First-principles data

| formula | case | functional | remark | result |
|---|---|---|---|---|
| pristine cobalt (0001) substrate | C atom (bonded to H, 2 C and Ru; C-C 1.42 Å, C-Ru 2.20 Å; one of 6 alike) of intact adsorbed (benzene)(1,3-cyclohexadiene)ruthenium, coverage 1.19 per nm² | RPBE ΔSCF on r²SCAN+rVV10 geometries | not checked against measurements; partly dissociated, with a bond stretched by over 18%; a charge-transfer final state, so the main line may lie higher | core-level C 1s binding-energy shift (relative to C bonded to H, 2 C and Ru in gaseous Ru(C6H6)(chd), a mean over 6 such atoms, after adding the adsorbate-free surface's work function) -0.44 eV |
| bare α-Al2O3(1-102) | C atom (bonded to H and 2 C; one of 3 alike) of intact adsorbed pyridine, coverage 0.82 per nm² | r²SCAN ΔSCF on r²SCAN+rVV10 geometries | not checked against measurements | core-level C 1s binding-energy shift relative to C bonded to H and 2 C in gaseous pyridine, a mean over 3 such atoms 0.35 eV; initial-state part of the C 1s shift (relative to C bonded to H and 2 C in gaseous pyridine, a mean over 3 such atoms) 1.29 eV; final-state (screening) part of the C 1s shift (relative to C bonded to H and 2 C in gaseous pyridine, a mean over 3 such atoms) -0.94 eV |
| fluorinated m-HfO2(-111) at a coverage of 18.3 F atoms nm⁻² | C atom (bonded to 2 H, N and C; C-N 1.46 Å, C-C 1.53 Å; one of 3 alike) of intact adsorbed Hf(NEtMe)4, coverage 0.76 per nm² | HSE06 ΔSCF on r²SCAN+rVV10 geometries | not checked against measurements; the surface is metastable, as it has a lower form; a bond of the surface opens | C 1s binding energy shift relative to C bonded to 2 H, N and C in gas-phase Hf(NEtMe)4 0.86 eV |
| pristine ruthenium (0001) substrate | C atom (in C7H9Ru; bonded to 3 C and Ru) of the adsorbed product of the step Ru(EtCp)2 → Ru(EtCp)* + EtCp*, coverage 0.99 per nm² | PBEsol ΔSCF on r²SCAN+rVV10 geometries | not checked against measurements; the product may have lower forms | core-level C 1s binding-energy shift (relative to C bonded to 3 C and Ru in gaseous Ru(EtCp)2, after adding the adsorbate-free surface's work function) -0.29 eV |